Calculated properties

Task: estimate the MACE-MPA-0 (machine-learned potential) result for niobium at the titanium position in tetragonal TiRuAl5 (space group P4/mmm, tetragonal) (site fraction 1/4).
Answer: substitutional energy 0.2 eV